Simulation summary

We ran SevenNet-0 (machine-learned potential) on Mg$_{2}$Cu$_{3}$Au (R-3m) and found that its lowest zone-center optical phonon frequency (negative if imaginary) is 56.75 cm^-1. We ran SevenNet-0 (machine-learned potential) on Li2Cd2NP (R3m) and found that its Hill-averaged shear modulus G$_{H}$ is 11.18 GPa, its Hill Young's modulus E$_{H}$ is 31.67 GPa, its stiffness matrix element C11 is 76.04 GPa, its stiffness matrix element C12 is 66.72 GPa, its stiffness matrix element C13 is 45.48 GPa and its stiffness matrix element C33 is 104.0 GPa. When wurtzite GaAs (P63mc) (-1.5% uniaxial strain along [11-20]) is calculated with LDA, the lowest zone-center optical phonon frequency (negative if imaginary) is 53.15 cm^-1. We ran revPBE on AlInN$_{2}$ (P-4m2) (constrained to the ScInN$_{2}$ lattice) (remark: without LO-TO splitting) and found that its ω$_{max}$(Γ) is 482 cm^-1. When an isolated sheet of Tl$_{2}$Ga$_{2}$S$_{3}$Te is calculated with PBE (remark: doubtful), the calculated electronic band gap is 0.4 eV. We ran r²SCAN on NiCu$_{2}$Sn (P-6m2) and found that its density of states N(E) averaged over approximately E$_{F}$ ± 0.2 eV is 0.579 states/eV per atom and its average Fermi velocity is 5.938 10⁵ m/s. When Co$_{3}$PdB$_{2}$ (Fmm2) (uniaxially strained by +1.5% along [001]) is calculated with PBEsol, the density of states N(E) averaged over approximately E$_{F}$ ± 0.2 eV is 1.182 states/eV per atom, the spin polarization P close to the Fermi level is -55.21 %, the largest local magnetic moment (spin contribution) is 0.940 Bohr magnetons, the E$_{strain}$ is 1.563 meV/atom and the uniaxial normal stress (compression negative) is 3.411 GPa. We ran PBE+D3(BJ) on SiGe3O8 (Immm) (+3% biaxial strain in the (001) plane, other dimensions held) and found that its E$_{strain}$ is 31.59 meV/atom and its average in-plane stress (σ$_{xx}$ + σ$_{yy}$)/2 (tensile > 0) is 16.87 GPa. When GaAl$_{4}$P$_{5}$ (I-4m2) is calculated with HSE06, the calculated minimum direct band gap is 2.427 eV. We ran PBE on HfGeSi$_{2}$O$_{8}$ (I-4m2) and found that its formation energy is -2.4 eV atom⁻¹. When Ag3AsS3 (R3c) (+3% uniaxial strain along [0001]) is calculated with PBEsol, the average transverse strain is -1.106 %. We ran SCAN on PbAl$_{2}$ZrO$_{6}$ (P4/mmm) and found that its calculated electronic band gap is 2.2 eV. We ran PBE on CdZnS2 (R3m) and found that its compression modulus is 59 GPa. When Ti$_{2}$PtCu (P4/mmm) is calculated with SevenNet-l3i5 (machine-learned potential), the lowest zone-center optical phonon frequency (negative if imaginary) is 85.79 cm^-1. We ran PBEsol on CrGe$_{2}$Se$_{3}$ (Immm) and found that its calculated density is 5.952 g cm⁻³, its mean nearest-neighbor separation is 2.672 Å, its unit-cell parameter a is 3.849 Å, its b is 5.456 Å, its length of lattice vector c is 11.54 Å and its mean distance between the chromium site and the 6 closest atoms is 2.654 Å. We ran MS2 on Ga3AlP4 (Cm) (+2% biaxial strain in the (010) plane) and found that its harmonic average of the effective mass of holes over crystal directions is 0.275 m0.